Computed values

Ru3NiAl6 (Amm2)
functional: PBEsol+DMFT
maximum dynamically screened moment of a d shell in the paramagnetic state: 0.117 μB
maximum short-time (τ = 0) d-shell moment: 1.369 μB

Sr2CoOsO6 (I4/m), (100) surface, 8.2 Å film
functional: SOGGA
total magnetic moment per atom: 0.4 Bohr magnetons per atom

La3Al4Ge2 (C2/m)
functional: PET-OMat-S (machine-learned potential)
isotropic shear modulus μ (Hill approximation): 49.69 GPa
E_Hill: 119.5 GPa
Poisson's ratio ν_H in the Hill approximation: 0.202
v_L (polycrystal): 5.112 km/s
transverse elastic wave velocity in the polycrystal: 3.124 km/s
θ_D^el: 354.7 K

Hf3TaSe8 (hafnium tantalum selenide), neutral Se vacancy (site 1 of 4) in a sheet, simulation box of 36 atoms
functional: r²SCAN
electronic density of states near the Fermi level (within about 0.4 eV): 0.259 states/eV per atom

Ca2ScMoO6 (calcium scandium molybdenum oxide) (C2/m, No. 12)
functional: r²SCAN
electronic density of states near the Fermi level (within about 0.4 eV): 0.216 states/eV per atom
spin polarisation near the Fermi level: 91.81 %
isotropic shear modulus μ (Hill approximation): 77.58 GPa
E_Hill: 201.4 GPa
maximum site-projected spin moment: 0.603 μB
Poisson's ratio ν_H in the Hill approximation: 0.298

PdCu4 intermetallic (C2/m, No. 12), (0 1 0) slab, film thickness 5.5 Å
functional: LDA
calculated energy gap: 0.0 eV

La4Sb3Bi (I4/mmm, No. 139), Si dopant on a Sb site (site 2 of 2), substituted fraction x = 1/12
functional: GGA-PBEsol
substitution energy E_sub: 2.0 eV

Ba3Cu2Si4 (barium copper silicide) (C2/m, No. 12), (1 1 0) slab, film thickness 7.7 Å
functional: r2SCAN+SOC
surface energy σ: 0.7 J/m²

MgFeRhPt (F-43m), (110) surface, 4.3 Å film
functional: HSE06
calculated energy gap: 0.0 eV

Ir2Si (iridium silicide) (Pnma, No. 62), (0 0 1) slab, film thickness 3.8 Å
functional: LDA
remark: doubtful: it includes the strain energy of another functional's geometry
surface energy σ: 2.7 J/m²

SrPdCuGe2 (I-4m2), In substituting for Ge, 1 in 10
functional: HSE06
electronic density of states near the Fermi level (within about 0.4 eV): 0.357 states/eV per atom

VWCr2 intermetallic (Fm-3m, No. 225), (1 1 0) slab, film thickness 4.2 Å
functional: MVS
electronic density of states near the Fermi level (within about 0.2 eV): 1.473 states/eV per atom

BaGa3Al4 intermetallic (P4/mmm, No. 123), neutral interstitial H atom, simulation box of 32 atoms
functional: r²SCAN
electronic density of states near the Fermi level (within about 0.4 eV): 0.218 states/eV per atom

HfZrNi4 intermetallic (F-43m, No. 216), neutral Ni antisite on the Zr site, pure-element reservoirs, 24-atom supercell
functional: rev-vdW-DF2
remark: doubtful: it includes the strain energy of another functional's geometry
defect formation energy: -0.4 eV

Ta6PdPt intermetallic (Pm-3, No. 200)
functional: LDA
remark: doubtful: the average over energy may be far from the value at the Fermi level itself, and can even change the other way
electronic density of states near the Fermi level (within about 0.4 eV): 0.947 states/eV per atom

La4InTe3 (lanthanum indium telluride) (I4/mmm, No. 139), Ga dopant on an In site, substituted fraction x = 1/4
functional: GGA-PBEsol
substitution energy E_sub: -0.2 eV

Rb5CoTeO2 (P4/mmm, No. 123)
functional: GGA-PBEsol
maximum site-projected spin moment: 1.643 μB

Ti10PdSb5 (titanium palladium antimonide) (C2, No. 5)
functional: HSEsol
electronic density of states near the Fermi level (within about 0.4 eV): 0.544 states/eV per atom

YAu3 intermetallic (Pmmn, No. 59), Cu dopant on an Au site (site 1 of 2), substituted fraction x = 1/24
functional: HSE06
electronic density of states near the Fermi level (within about 0.4 eV): 0.303 states/eV per atom

HfPt2S3Se3 (Cm)
functional: HSE06+D3
unit-cell edge length a: 18.14 Å
lattice constant b: 3.623 Å
lattice constant c: 5.910 Å
calculated density: 7.711 g/cm^3
avg. NN distance r_NN: 2.443 Å
β angle of the conventional unit cell: 91.69 deg

MnGa2S2Se2 (P1, No. 1), In dopant on a Ga site (site 2 of 2), substituted fraction x = 1/10
functional: r²SCAN
calculated widest gap in the density of states around E_F: 1.828 eV
calculated gap between the highest occupied and lowest unoccupied levels: 1.828 eV

(1 0 0)-oriented Ge5Si surface (P2_1, No. 4), 11.8-Å-thick slab passivated with hydrogen
functional: HSE06
calculated minimum vertical band gap: 1.519 eV
surface formation energy with respect to the bulk and H2 molecules: 0.250 J/m²

Ru3CoAl4 intermetallic, slab model of the (100) surface, film thickness ~8 Å, {110}-oriented with respect to the parent cubic axes, Ni in place of the outermost Al
functional: GGA-PBEsol
remark: doubtful
calculated energy gap: 0.0 eV

CaHgO2 (calcium mercury oxide) (R-3m, No. 166), (11-20) slab, film thickness 3.6 Å
functional: GGA-PBEsol
EA: 2.6 eV